* Mg4SSe2Te (space group I-42m, no. 121): HSE06 calculated band-gap energy 3.38 eV
* YFeC2 (space group Amm2): PBEsol (remark: doubtful) magnetic moment per atom 0.19 μ_B/atom
* Hf2Sn2SSe7 (space group P3m1, no. 156): rev-vdW-DF2 hole conductivity effective mass (directional harmonic mean) 0.294 m_e
* MnP-type PdSi (space group Pnma), +2.25% uniaxial strain along [010]: r2SCAN D(E) averaged from about 0.2 eV below to about 0.2 eV above E_F 0.219 states/eV per atom, strain energy per atom 2.544 meV per atom, axial stress under uniaxial loading (tensile positive) 2.497 GPa
* Mn3Ag2 (space group I4/mmm, no. 139): optB86b-vdW (remark: doubtful) volume 14.0 Å^3/atom
* Pb3HfMn2O9 (space group P-3m1, no. 164): HSE06 formation energy per atom -1.79 eV/atom
* Sc2MnRh3 (space group Cmmm): PET-OMat-S (machine-learned potential) bulk modulus B_0 139 GPa
* orthorhombic MgSiN2 (space group Pna21), at 6 GPa: PET-OMAD-S (machine-learned potential) volume 10.3 Å^3/atom
* C6H6O7 (space group P212121, no. 19), under 1.5 GPa: HSE06+D3(BJ) (remark: doubtful) electron band mass 4.43 m_e
* Hf5Ga4 (space group P63/mcm), on the lattice of Hf5Al4: PBEsol D(E) averaged from about 0.4 eV below to about 0.4 eV above E_F 0.869 states/eV per atom, Hill-averaged shear modulus G_H 29.78 GPa, Hill Young's modulus E_H 82.12 GPa, second-order elastic constant C11 200.4 GPa, second-order elastic constant C12 94.92 GPa, second-order elastic constant C13 60.13 GPa
* Y4C3 (space group I-43d, no. 220), under 4.5 GPa: r2SCAN hole conductivity effective mass (directional harmonic mean) 0.177 m_e
* InAg6Al (space group P4/mmm, no. 123): SevenNet-l3i5 (machine-learned potential) lowest optical-branch frequency at the BZ center (negative for an imaginary mode) 40.05 1/cm
* K4Li2AlGaP4 (space group I222, no. 23), under 4 GPa: PET-MAD-S 1.6 (machine-learned potential) volume 20.7 Å^3/atom
* Ba2BiVN4 (space group P4mm), at 8 GPa: PBEsol calculated band-gap energy 0.00 eV
* ZrPd6Ga (space group Amm2, no. 38), ε_biax = +0.5% in the (001) plane: r2SCAN lattice parameter a 7.888 angstrom, lattice parameter b 5.630 angstrom, unit-cell edge length c 16.70 angstrom, density 10.74 g/cc, mean distance to the closest neighbouring atom 2.744 angstrom, shortest Pd–neighbor distance in the first coordination shell 2.658 angstrom
* Nb4VB6 (space group Cmmm, no. 65): r2SCAN volume 10.5 Å^3/atom
* TiMoAl6 (space group C2/m, no. 12): WC calculated band-gap energy 0.00 eV
* ZnN6 (space group C2, no. 5), ε_biax = -1% in the (001) plane: AM05 electron band mass 1.67 m_e
* Pt6CuSb (space group P4/mmm, no. 123), P4/mmm atomic arrangement with 33% mixed pairs: rev-vdW-DF2 D(E) averaged from about 0.4 eV below to about 0.4 eV above E_F 0.740 states/eV per atom
* Y3Co2Zn (space group P4/mmm, no. 123): GAM volume 21.1 Å^3/atom
* TaOsAgO6 (space group P312, no. 149), ε_biax = -1% in the (0001) plane: OFR2 D(E) averaged from about 0.2 eV below to about 0.2 eV above E_F 0.339 states/eV per atom, DOS spin polarization near E_F 71.71 %, maximum local spin moment 1.361 μ_B
* PdGe2 (space group Cmce): PBEsol volume 17.1 Å^3/atom
* TiSn3S7Se (space group R3m, no. 160), [0001] axis strained uniaxially by +1%: r2SCAN strain energy per atom 0.555 meV per atom, axial stress under uniaxial loading (tensile positive) 0.857 GPa
* Ba2In5Al3 (space group P-4m2), +0.75% biaxial strain in the (001) plane: MACE-MPA-0 (machine-learned potential) strain energy per atom 0.500 meV per atom, mean in-plane stress σ_∥ (positive = tensile) 0.369 GPa